Calculated properties

At the HISS level, TiAl3Co4 (Im-3m) shows a bulk elastic modulus of 208 GPa.